Computed values

According to r2SCAN meta-GGA, O₆ScTaTi (No. 7) has a total magnetic moment per atom of 0.00 μ_B/atom.

At the linear response in PBEsol level, CrSi2-type HfSn₂ shows an electron-phonon coupling constant of 0.33.

At the r2SCAN+D4 level, F₄HN (No. 4) shows a calculated density of 2.02 g/cm3 and a decomposition energy ΔE_d (compound minus competing phases) of 8 meV/atom.

At the r2SCAN+rVV10 level, β-sodium azide shows a calculated density of 1.93 g/cm3, a decomposition energy ΔE_d (compound minus competing phases) of -12 meV/atom and a cohesive energy of 4.05 eV per atom. As measured, it has a density of 1.846 g/cm³ (hexagonal, 293 K).

At the r2SCAN meta-GGA level, cubic Laves phase LaOs₂ shows a total magnetic moment per atom of 0.00 μ_B/atom.

According to r2SCAN meta-GGA, antimony phosphide (No. 160) has a total magnetic moment per atom of 0.00 μ_B/atom.

At the r2SCAN+rVV10 level, magnesium gallium selenide (No. 82) shows an average volume per atom of 25.1 Å³ per atom.

According to r2SCAN meta-GGA, AsHMgSr (No. 156) has a calculated density of 3.83 g/cm3 and a decomposition energy ΔE_d (compound minus competing phases) of 27 meV/atom.

At the r2SCAN meta-GGA level, NbNi5Ga4 (R-3m) (remark: the magnetic order is undecided) shows a total magnetic moment per atom of 0.00 μ_B/atom.

According to Boltzmann equation in r2SCAN+rVV10, with Ga's mass set to 116.6, GaS₃Zr (No. 156) (temperature: 300, mass of: Ga, mass: 116.6) has an orientation-averaged phonon thermal conductivity at 300 K from the Boltzmann transport equation using r²SCAN and a modified mass for one element of 11.39 W/mK, a lattice thermal conductivity along the most conductive direction at 300 K (BTE, r2SCAN, atomic mass of one element changed) of 16.67 W/mK, a r2SCAN BTE phonon thermal conductivity κ_ph in the direction of poorest heat conduction at 300 K, with one element assigned a different mass of 0.84 W/mK, a ratio of maximum to minimum directional lattice thermal conductivity at 300 K from the Boltzmann transport equation with r2SCAN and an altered atomic mass for one element of 19.85, a r2SCAN BTE isotope-pure κ_ph at T = 300 K, averaged over directions, with one element assigned a different mass of 11.93 W/mK and an average frequency-normalised phonon broadening at 300 K from Boltzmann transport in r2SCAN with a modified mass for one element of 2.4 %.

At the r2SCAN meta-GGA level, PbRh₄TlY₂ (No. 166) shows an average volume per atom of 18.6 Å³ per atom.

According to r2SCAN meta-GGA, Ba₂O₆PtTi (No. 225) has a high-frequency dielectric constant of 6.99, a frequency of the lowest-lying optical mode of 132 1/cm, a maximum phonon frequency ω_max at Γ (with NAC) of 745 1/cm, a refractive index for light polarised along the slowest principal axis of 2.64 and a largest principal Born effective charge of Ti of 8.37 e.